formula; space group; functional; density [g/cm³]; energy above competing phases [meV/atom]; cohesive energy [eV/atom]
CaAs₂O₆; #162; r²SCAN; 4.59; -73; 4.70